DFT results

* LaCa3Se4 (space group Cmmm): r2SCAN+rVV10 E_f -2.28 eV per atom
* CrPd9Sb2 (space group P4/mmm): r2SCAN electronic density of states at the Fermi level N(EF) 0.53 per eV per atom
* HfSiP (space group P4/nmm): r2SCAN atomic volume 16.7 Å^3/atom
* Sc6AsP2S3 (space group C2/m): r2SCAN elastic constant C44 93.4 GPa, elastic constant C55 60.4 GPa, elastic constant C66 58.2 GPa, elastic constant C15 17.0 GPa, elastic constant C25 -7.9 GPa, elastic constant C35 -5.2 GPa
* MoErB3 (space group P21/m): r2SCAN worst-axis ρ0λ 26.5 ×10⁻¹⁶ Ω m²
* Y3AgAu2 (space group P4/mmm): r2SCAN minimum yttrium–gold bond distance d_min 3.08 Å, minimum yttrium–silver bond distance d_min 3.14 Å
* VInHgCl6 (space group C2): r2SCAN+U+rVV10 mean Bader effective charge QB of Hg 0.06 e, mean Bader effective charge QB of In 1.74 e, mean Bader effective charge QB of V 1.78 e, mean Bader effective charge QB of Cl -0.60 e
* Ti2NbSi (space group Cmcm): r2SCAN elastic constant C44 74.4 GPa, elastic constant C55 79.5 GPa, elastic constant C66 78.8 GPa